First-principles data

Task: estimate the r²SCAN molecular dynamics result for the recoil ejection of In from the surface of bare bixbyite In2O3(111) (25° off-normal (outward) kick at a random open azimuth on the In atom 0.87 Å under the highest atom, 5-fold In-O bonded to the surface, 1.78 nm² surface cell at 0 K) (remark: not checked against measurements; it probably comes clear as an ion, and the cost of making it neutral is counted).
Answer: outward E_kin of In after escape (estimate for 17.47 eV recoil) 0.57 eV